compound  symmetry  case  functional  remark  result
RuIr  No. 141  -  PET-MAD-S 1.6 (machine-learned potential)  -  ΔE_f -0.01 eV per atom
TlPbBr3  No. 63  (110) surface, 12.4 Å thick  HISS+SOC  -  ionization potential 7.06 eV
MgPt7Ge2Bi2  No. 69  antimony at the germanium position, 1/4 substitution  AM05  doubtful: it includes the strain energy of another functional's geometry  substitution energy -0.08 eV
BaAuZnIn  No. 160  mercury at the indium position, 1/8 substitution  r2SCAN+SOC  doubtful: it includes the strain energy of another functional's geometry  substitution energy -0.01 eV
YZr4Ru5  P4/mmm  (101) surface, 9.6 Å film  r2SCAN+rVV10  -  WF 3.63 eV
PtAg5  No. 187  -  r2SCAN meta-GGA  -  cell length a 2.847 Å; lattice parameter c 14.36 Å
Fr2ZnF4  No. 139  chlorine at the fluorine position (next to 1 Zn), 1/20 substitution  HSE06 hybrid DFT  doubtful: it includes the strain energy of another functional's geometry  substitution energy 2.00 eV
ZrPtGa  No. 194  neutral zirconium-on-platinum antisite, 36-atom supercell, referenced to the pure elements  HSE06 hybrid DFT  doubtful: it includes the strain energy of another functional's geometry  defect formation energy 2.52 eV